Computed values

gaseous MoO(OEt)⁺, triplet, cation of: ethoxooxomolybdenum; ωB97X-D3(BJ); Hirshfeld charge of the molybdenum atom 1.19 e; Hirshfeld (stockholder) charge of the terminal O directly attached to the central Mo -0.23 e; partial charge of the coordinated ethoxy group in the Hirshfeld scheme 0.05 e; Hirshfeld spin on Mo 1.91; Hirshfeld spin density on the terminal O of the central Mo atom -0.03; net Hirshfeld spin of the OC2H5 fragment 0.11
gaseous Mo(PMe3)⁺, sextet, cation of: (trimethylphosphine)molybdenum; ωB97X-D3(BJ); Hirshfeld charge of the molybdenum atom 0.52 e; Hirshfeld charge on the trimethylphosphine ligand 0.48 e; Hirshfeld spin on Mo 4.82; net spin population on the trimethylphosphane ligand from Hirshfeld partitioning 0.18
gaseous Mo(NH2), name: amidomolybdenum; ωB97X-D3(BJ) (remark: a structure keeps a stray imaginary mode); Hirshfeld charge of the molybdenum atom 0.23 e; q_Hirshfeld(NH2 ligand) -0.23 e; Hirshfeld spin on Mo 4.83; net spin population on the amido moiety in the Hirshfeld scheme 0.17
gaseous Mo(NtBu)2H⁺, singlet, cation of: bis(tert-butylimido)hydridomolybdenum; ωB97X-D3(BJ); Hirshfeld charge of the molybdenum atom 0.93 e; Hirshfeld charge on each tert-butylimido ligand 0.07 e; Hirshfeld (stockholder) charge of the terminal H directly attached to the central Mo -0.06 e
gaseous MoMeCl2⁻, quintet, anion of: dichloro(methyl)molybdenum; ωB97X-D3(BJ); Hirshfeld charge of the molybdenum atom 0.26 e; total Hirshfeld charge of the methyl group -0.33 e; q_Hirshfeld per Cl atom -0.47 e; Hirshfeld spin on Mo 3.63; integrated Hirshfeld spin density on the methyl group 0.10; Hirshfeld ρs per Cl atom 0.14
gaseous MoBr2(CO)⁻, quartet, anion of: dibromo(carbonyl)molybdenum; ωB97X-D3(BJ); Hirshfeld charge of the molybdenum atom 0.18 e; q_Hirshfeld per Br atom -0.41 e; CO ligand charge (Hirshfeld) -0.35 e; Hirshfeld spin on Mo 2.58; Hirshfeld ρs per Br atom 0.13; Hirshfeld spin population on the carbonyl ligand 0.16
gaseous Mo(CO)2(CNMe)⁻, doublet, anion of: dicarbonyl(methyl isocyanide)molybdenum; ωB97X-D3(BJ); Hirshfeld charge of the molybdenum atom -0.11 e; sum of the C and O Hirshfeld charges in each carbonyl ligand -0.30 e; Hirshfeld charge on the methyl isocyanide ligand -0.29 e; Hirshfeld spin on Mo 0.93; Hirshfeld spin density on each carbonyl ligand 0.02; Hirshfeld spin population on the methyl isocyanide ligand 0.02
gaseous MoOBr3⁺, singlet, cation of: tribromooxomolybdenum; ωB97X-D3(BJ); Hirshfeld charge of the molybdenum atom 0.80 e; Hirshfeld charge of the oxygen atom -0.17 e; q_Hirshfeld per Br atom 0.12 e